Computed values

crystal, case, functional, remark, quadrupole coupling C_Q of ¹⁷O [MHz], field-gradient asymmetry η
am-InGaZnO4, "O atom (neighbours Ga at 2.03 Å (which has 4 O), Zn at 2.04 Å (4 O), In at 2.09 Å (6 O), Zn at 2.11 Å (4 O); 3.61 Å from the defect) at interstitial H (charge -1; as H on metal; nearest metals Zn at 1.7 Å, In at 2.1 Å, Zn at 2.9 Å, Ga at 3.0 Å and In at 3.2 Å)", HSE06 on r2SCAN geometries, such values missed their lab check; a learned potential made the glass; usually not the lowest form at this charge; includes a lasting rearrangement of the glass, -2.46, 0.49